{"compound": "monoclinic AlGaSb₂O₈", "space_group": "P2", "system": "-0.5% isotropic strain within the (001) plane", "method": "DFT (r2SCAN)", "maximum distance from O to its first-shell neighbors [angstrom]": 2.058, "(001) out-of-plane strain [%]": 0.350}
{"compound": "LaLuO3", "space_group": "Pnma", "system": "-1% uniaxial strain along [100]", "method": "DFT (r2SCAN)", "maximum distance from O to its first-shell neighbors [angstrom]": 2.525, "strain averaged over the two transverse directions [%]": 0.319}
{"compound": "triclinic LuMoO₄Br", "space_group": "P1̄", "system": "-0.8% [001] uniaxial strain", "method": "hybrid DFT (HSE06)", "maximum distance from O to its first-shell neighbors [angstrom]": 1.807, "strain averaged over the two transverse directions [%]": 0.182}
{"compound": "orthorhombic dilithium oxide", "space_group": "Pnma", "system": "-0.8% [100] uniaxial strain", "method": "hybrid DFT (HSE06)", "maximum distance from O to its first-shell neighbors [angstrom]": 2.053, "strain averaged over the two transverse directions [%]": 0.138}
{"compound": "α-Bi2O3", "space_group": "P21/c", "system": "at 10 GPa", "method": "DFT (r2SCAN)", "maximum distance from O to its first-shell neighbors [angstrom]": 2.443, "relative volume variation [%]": -11.27}
{"compound": "orthorhombic tungstia", "space_group": "Pbcm", "system": "-1.5% [100] uniaxial strain", "method": "hybrid DFT (HSE06)", "maximum distance from O to its first-shell neighbors [angstrom]": 1.886}
{"compound": "orthorhombic ordered Mg₀.₇₅Zn₀.₂₅O", "space_group": "Cmmm", "system": "at p = 8 GPa", "method": "DFT (r2SCAN)", "maximum distance from O to its first-shell neighbors [angstrom]": 2.105, "relative volume variation [%]": -4.081}
{"compound": "monoclinic Rb₂Zn₂OSe₂", "space_group": "C2/m", "system": "+1% [100] uniaxial strain", "method": "DFT (r2SCAN)", "maximum distance from O to its first-shell neighbors [angstrom]": 1.895, "strain averaged over the two transverse directions [%]": -0.236}
{"compound": "HfSnO4", "space_group": "Cmmm", "system": "-0.5% biaxial strain in the (001) plane", "method": "DFT (r2SCAN)", "maximum distance from O to its first-shell neighbors [angstrom]": 2.078, "(001) out-of-plane strain [%]": 0.328}
{"compound": "baddeleyite-type TiO2", "space_group": "P21/c", "system": "+3% biaxial strain in the (001) plane", "method": "DFT (PBEsol)", "remark": "doubtful", "maximum distance from O to its first-shell neighbors [angstrom]": 2.361}
{"compound": "ZrGeO4", "space_group": "Cmmm", "system": "-0.75% biaxial strain in the (010) plane", "method": "DFT (r2SCAN)", "maximum distance from O to its first-shell neighbors [angstrom]": 2.121, "(010) out-of-plane strain [%]": 0.156}
{"compound": "monoclinic sulfur(VI) oxide", "space_group": "P2₁/c", "system": "+2% isotropic strain within the (010) plane", "method": "r2SCAN+D3(BJ)", "maximum distance from O to its first-shell neighbors [angstrom]": 1.631, "(010) out-of-plane strain [%]": -0.240}